Computed values

TiNbSe4 [No. 10], +1% equibiaxial strain in (001) / GFN1-xTB (tight binding) (remark: doubtful: it relaxed to a cell whose proportions differ from the given one's by over 8%; without LO-TO splitting) / top optical phonon 283 cm⁻¹
triberyllium diphosphide [No. 194] / r²SCAN+D4 (remark: without LO-TO splitting) / top optical phonon 738 cm⁻¹
In3YSb2Se6 [No. 8] / MACE-MPA-0 (machine-learned potential) (remark: without LO-TO splitting) / top optical phonon 177 cm⁻¹
SrPtO3 [No. 74], -1% equibiaxial strain in (100) / PBEsol (remark: without LO-TO splitting) / top optical phonon 637 cm⁻¹